First-principles data

Within r2SCAN meta-GGA, the (101̄0) facet of B₂BaF₂O₆Zn₃ in P3̄, trigonal (outermost layer half a plane of BaZn, subsurface O) is found to have a surface formation energy of 0.98 J m-2. Within r2SCAN meta-GGA, the (1 1 0) facet of IrSi₂Sr in Cmcm, orthorhombic (outermost layer Sr, subsurface Si) is found to have a surface formation energy of 1.04 J m-2. Within r2SCAN meta-GGA, the (0 0 1) facet of AgCa₃Pd₂ in P4/mmm, tetragonal (outermost layer half a plane of Ag, subsurface Ca) is found to have a surface formation energy of 0.87 J m-2. Within r2SCAN meta-GGA, the (1 0 0) facet of CaHf₂Rh₃ in P4/mmm, tetragonal (outermost layer half a plane of Rh, subsurface CaHf₂) is found to have a surface formation energy of 1.89 J m-2. The (0 1 0) facet of Ca₂CoIrO₆ in P2₁/c, monoclinic (outermost layer O, subsurface O, pattern: 1 of 2 that end so) was studied in r2SCAN+U, where its surface formation energy equals 1.20 J m-2. Within r2SCAN meta-GGA, the (0 1 0) facet of Br₃La₆Si₇ in Pmmn, orthorhombic (outermost layer La, subsurface Br) is found to have a surface formation energy of 0.89 J m-2. Within r2SCAN meta-GGA, the (1 0 1) facet of GaH₅Sr in Pnma, orthorhombic (outermost layer half a plane of H, subsurface 2 H, GaH, half a plane of H and Ga) is found to have a surface formation energy of 0.22 J m-2. The (0 0 1) facet of C₂NTi₃ in Immm, orthorhombic (outermost layer half a plane of TiN, subsurface TiC) was studied in r2SCAN meta-GGA, where its surface formation energy equals 2.45 J m-2. Within r2SCAN meta-GGA, the (0 1 0) facet of AgInScSn in Pmmm, orthorhombic (outermost layer half a plane of AgSn, subsurface ScIn) is found to have a surface formation energy of 1.07 J m-2. The (1 0 0) facet of Pt₂Si₂Sm in P4/nmm, tetragonal (outermost layer Pt2Si2Sm, subsurface Pt2Si2Sm) was studied in r2SCAN meta-GGA, where its surface formation energy equals 1.38 J m-2. Within r2SCAN meta-GGA, the (0001) surface of CaAl2As2O7 in R32 (ending in half a plane of Ca over 3 O) is found to have a surface formation energy of 0.84 J m-2. The (011̄2) facet of CoNi₄ in R3̄m, rhombohedral (outermost layer Ni, subsurface Ni and Co) was studied in r2SCAN meta-GGA, where its surface formation energy equals 2.42 J m-2. Within r2SCAN meta-GGA, the (1 0 1) facet of MgO₂Zn in I4̄2d, tetragonal (outermost layer half a plane of O, subsurface Mg, O and Zn) is found to have a surface formation energy of 1.83 J m-2. Within r2SCAN meta-GGA, the (101) surface of Cu3Al in I4/mmm (ending in half a plane of Cu over Cu and Al) is found to have a surface formation energy of 1.88 J m-2. Within r2SCAN+rVV10, the (011̄1) facet of In₂Te in P3̄m1, trigonal (outermost layer In₂Te, subsurface In₂Te) is found to have a surface formation energy of 0.38 J m-2. The (1 1 0) facet of GaNi₂Sc in Fm3̄m, cubic (outermost layer GaNi2Sc, subsurface GaNi2Sc) was studied in r2SCAN meta-GGA, where its surface formation energy equals 1.49 J m-2. Within r2SCAN+rVV10, the (101̄0) facet of AuK₅P₂ in P6₃/mmc, hexagonal (outermost layer half a plane of K, subsurface K₃AuP₂) is found to have a surface formation energy of 0.33 J m-2. Within r2SCAN meta-GGA, the (0 1 0) facet of MgMn₂Se₃ in Immm, orthorhombic (outermost layer MgMn₂Se₃, subsurface MgMn₂Se₃) is found to have a surface formation energy of 0.39 J m-2. The (1 1 2) facet of Al₃Au₄MgSr₂ in P4̄m2, tetragonal (outermost layer Al, subsurface Au) was studied in r2SCAN meta-GGA, where its surface formation energy equals 0.83 J m-2. Within r2SCAN meta-GGA, the (0001) facet of AsNa₃ in P6₃/mmc, hexagonal (outermost layer Na, subsurface NaAs) is found to have a surface formation energy of 0.35 J m-2. Within r2SCAN+U, the (0 1 0) facet of orthorhombic BiCrO₃ (outermost layer half a plane of BiO, subsurface O) is found to have a surface formation energy of 1.35 J m-2. The (0 0 1) facet of O₈P₂SrV in C2/m, monoclinic (outermost layer half a plane of Sr, subsurface O) was studied in r2SCAN+U, where its surface formation energy equals 0.88 J m-2. Within r2SCAN meta-GGA, the (1 1 0) facet of half-Heusler HfRuSb (outermost layer HfRuSb, subsurface HfRuSb) is found to have a surface formation energy of 1.54 J m-2. Within r2SCAN meta-GGA, the (100) surface of Zn2SnO4 in P4122 (ending in half a plane of Zn2O4 over ZnSn) is found to have a surface formation energy of 1.20 J m-2. The (0 0 1) facet of O₉P₂SrV₂ in Pnma, orthorhombic (outermost layer O, subsurface O and VO₂P) was studied in r2SCAN+U, where its surface formation energy equals 0.96 J m-2. The (1 1 1) facet of BPrRh₃ in Pm3̄m, cubic (outermost layer half a plane of B, subsurface PrRh₃) was studied in r2SCAN meta-GGA, where its surface formation energy equals 1.99 J m-2. The (0 0 1) facet of SnV₃ in Cmcm, orthorhombic (outermost layer SnV3, subsurface SnV3) was studied in r2SCAN meta-GGA, where its surface formation energy equals 1.71 J m-2. The (1 1 0) facet of O₄TiZn₂ in Imma, orthorhombic (outermost layer half a plane of Zn, subsurface ZnTiO₄) was studied in r2SCAN meta-GGA, where its surface formation energy equals 1.00 J m-2. The (0 0 1) facet of Ga₂Ta in Cmcm, orthorhombic (outermost layer Ga2Ta, subsurface Ga2Ta) was studied in r2SCAN meta-GGA, where its surface formation energy equals 1.90 J m-2. Within r2SCAN meta-GGA, the (10-1) surface of Ca2FePtO6 in P21/c (ending in 2 O over O) is found to have a surface formation energy of 1.23 J m-2. Within r2SCAN meta-GGA, the (110) surface of B2 LaMg in Pm-3m (ending in LaMg over LaMg) is found to have a surface formation energy of 0.83 J m-2. The (1 1 0) facet of La₂Sb in I4/mmm, tetragonal (outermost layer half a plane of La, subsurface LaSb) was studied in r2SCAN+rVV10, where its surface formation energy equals 0.97 J m-2.